First-principles data

Formula & Space group & Functional & Result \\
\hline
tetragonal calcium lanthanum antimonide (CaLa2Sb2) & #127 & r2SCAN+rVV10 & density 5.79 g/cm³; energy above competing phases -8 meV/atom; cohesive energy 4.52 eV/atom; states at Fermi level 0.30 per eV per atom \\
orthorhombic europium uranium oxide (EuUO4) & #65 & r²SCAN & density 8.07 g/cm³; energy above competing phases 112 meV/atom; cohesive energy 6.62 eV/atom \\